CoPt4Pd3Si8 in Pm, +2.4% uniaxial strain along [100] / r²SCAN / density of states within about 0.4 eV of the Fermi level 0.245 states/eV per atom / energy relative to the unstrained cell 4.898 meV/atom / uniaxial stress, positive in tension 4.444 GPa
MnAuNiIn in P4/nmm / LDA / density of states within about 0.4 eV of the Fermi level 0.529 states/eV per atom / spin polarisation near the Fermi level -14.46 % / largest spin moment on one atom 3.549 μB
SnFeGe in Ima2, spins ferromagnetic / PBE / density of states within about 0.4 eV of the Fermi level 0.587 states/eV per atom / spin polarisation near the Fermi level -22.01 % / largest spin moment on one atom 1.546 μB
Ba2CaTa3O9 in P4/mmm / PBEsol (remark: doubtful) / density of states within about 0.4 eV of the Fermi level 0.224 states/eV per atom
trigonal TaHf₅CN₅ in P3m1 / PBEsol / density of states within about 0.4 eV of the Fermi level 0.268 states/eV per atom
monoclinic Sn₃Cd₃SeS₂Te₃ in Cm / rev-vdW-DF2 / density of states within about 0.4 eV of the Fermi level 0.145 states/eV per atom
filled skutterudite LaRu₄As₁₂ / rSCAN (remark: doubtful) / density of states within about 0.4 eV of the Fermi level 0.254 states/eV per atom
MgTa11Si8 in P4/m / AM05 / density of states within about 0.4 eV of the Fermi level 0.376 states/eV per atom